In the lab, unstrained SiC (alpha, wurtzite, P63mc) shows an electron mass of 0.6 m_e (300 K). At the DFT-PBE level, 14H-SiC (+1.5% biaxial (10-10) strain at constant perpendicular cell length) shows a mean electron mass of 0.47 electron masses.
At the DFT-PBE level, GeSi3 [P3m1] (+3% biaxial strain in the (0001) plane, other dimensions held) (remark: doubtful: the gap is so narrow that the bands may be inverted) shows a mean electron mass of 0.11 electron masses.
At the optB88-vdW level, CrO3 [Ama2] (+2% uniaxial strain along [100]) (remark: doubtful) shows a mean electron mass of 5.09 electron masses.
According to DFT (r2SCAN), Sr2SnZrO6 [P4/mmm] has a mean electron mass of 0.33 electron masses.
According to revPBE+D3(BJ), a sheet of In3GaSe3S (+1.2% biaxial strain in its plane) has a mean electron mass of 0.19 electron masses.
At the PBE+D3(BJ) level, In4Se3S [R3m] (-2.4% biaxial (0001) strain at constant perpendicular cell length) shows a mean electron mass of 0.09 electron masses.
According to DFT-PBE, Sn3SiO8 [R-3] has a mean electron mass of 0.18 electron masses.
According to mBJ, NaLaSn2O6 [I-42m] has a mean electron mass of 0.38 electron masses.
According to r2SCAN+rVV10, Sc2InGaS6 [Cm] has a mean electron mass of 0.83 electron masses.
At the DFT-PBE level, Cs5RbI6 [P2/m] shows a mean electron mass of 0.30 electron masses.
At the DFT (LDA) level, ZnSiO3 [C2/m] shows a mean electron mass of 0.38 electron masses.
At the DFT-PBEsol level, Ga3Al5N8 [Cm] ((001) biaxial strain, ε = -1%) shows a mean electron mass of 0.27 electron masses.